Simulation summary

| crystal | symmetry | system | theory | result | measured |
|---|---|---|---|---|---|
| rhombohedral Hg5Zn2Se3Te4 | R3m, rhombohedral | - | r²SCAN | volume 31 Å³/atom | - |
| trigonal Zn3Cd3SSe5 | P3m1, trigonal | - | HSE12s | calculated smallest direct gap 1.763 eV | - |
| orthorhombic Ga6AlN3As4 | Imm2, orthorhombic | strained +2.25% in shear between [010] and [001] | N12 | energy relative to the unstrained cell 1.767 meV/atom; shear stress 1.491 GPa | - |
| trigonal Li2AgF3 | P-3m1, trigonal | P = 4.5 GPa | LAK | calculated smallest direct gap 3.110 eV | - |
| monoclinic Cu3AsS4 | Pc, monoclinic | - | GGA-PBEsol | formation energy -0.2 eV/atom | Cu3AsS4 (enargite, Pmn21): formation enthalpy -179 kJ/mol (298.15 K) |
| Sn13C | Imm2 | - | r²SCAN | volume 32 Å³/atom | - |
| rhombohedral Y2ScFe9 | R-3m, rhombohedral | - | v2-sregTM | net magnetic moment 1.6 μB/atom | - |
| RbKOsO2F4 | Cm | at 12 GPa | r²SCAN | calculated smallest direct gap 1.673 eV | - |